Within r2SCAN+rVV10 with HSE06 band edges, Ag(111) [Fm-3m] on top of Ba3Nb2O8(0001) [R-3m], lattice match 2 (remark: this method failed a lab check: a barrier's change between two metals on one substrate) is found to have a ΦBn of 2.95 eV and a ΦBp of 3.24 eV.

Zr9S2(110) [I4_1/amd] on top of Na2Se(110) [Fm-3m] was studied in r2SCAN+rVV10 with HSE06 band edges (remark: this method failed a lab check: a barrier's change between two metals on one substrate), where its ΦBn equals 0.246 eV and its ΦBp equals 2.70 eV.

the ZrTe2/ML Sb2Te3 junction was studied in r2SCAN+rVV10 with HSE06 band edges (remark: this method failed a lab check: a barrier's change between two contacts, against spectra), where its ΦBn equals 0.446 eV and its ΦBp equals 0.288 eV.

Within r2SCAN+rVV10 with HSE06 band edges, Mg(0001) [P6_3/mmc] on top of Si3Ge(112) [P-4m2] [diamond structure (110)] (remark: this method failed a lab check: a barrier's change between two metals on one substrate) is found to have a ΦBn of 0.344 eV and a ΦBp of 0.481 eV.